DFT results

Mg6Mo2O9 (P-31m) by r²SCAN+U → heat of formation -2.7 eV/atom
LaBiSnO6 (P2/c) by r²SCAN+rVV10 → heat of formation -2.1 eV/atom
cupric oxide (Pbcm) by r²SCAN+U → heat of formation -0.8 eV/atom; vs experiment: CuO (tenorite, C2/c): formation enthalpy -157.3 kJ/mol (298 K)
PtTiTe4 (P-3m1) by DFT-r2SCAN → heat of formation -0.6 eV/atom
CuMg2NiO4 (I4/mcm) by r²SCAN+U → heat of formation -2.0 eV/atom
RuSiO4 (Cmcm) by DFT-r2SCAN → heat of formation -1.9 eV/atom
Cr2GeTe3 (P21/m) by r²SCAN+rVV10 → heat of formation -0.3 eV/atom
BaOs2O6 (Fm-3m) by DFT-r2SCAN → heat of formation -1.6 eV/atom
AgSbO2(OH)2 (P21/c) by r²SCAN+rVV10 → heat of formation -1.1 eV/atom
Mn4TiN4 (P-43m) by DFT-r2SCAN → heat of formation -0.6 eV/atom
SrTi3O4 (Ccc2) by r²SCAN+U → heat of formation -2.6 eV/atom
BiSbSe4 (C2/m) by r²SCAN+rVV10 → heat of formation -0.3 eV/atom
MnPdGa (P63/mmc) by DFT-r2SCAN → heat of formation -0.5 eV/atom
Cu2RuO6 (P42/mnm) by DFT-r2SCAN → heat of formation -0.7 eV/atom
TiTaN3 (Ibca) by r²SCANh → heat of formation -1.5 eV/atom
NiBBi (P-1) by r²SCAN+rVV10 → heat of formation -0.1 eV/atom
Cs3MgInSn3 (Pm) by DFT-r2SCAN → heat of formation -0.3 eV/atom
InSnSiN3 (P63) by r²SCAN+rVV10 → heat of formation -0.5 eV/atom
AgBS2 (I-42d) by r²SCANh → heat of formation -0.4 eV/atom
antiperovskite Mn3PtN (Pm-3m) by DFT-r2SCAN → heat of formation -0.7 eV/atom
CuGaSi2 (Cmmm) by DFT-r2SCAN → heat of formation 0.0 eV/atom
Cr6C (C2/m) by DFT-r2SCAN → heat of formation 0.1 eV/atom
LaMn3AlN4 (I41/a) by DFT-HSE06 → heat of formation -0.9 eV/atom
RuSiO5 (P21) by r²SCAN+rVV10 → heat of formation -1.8 eV/atom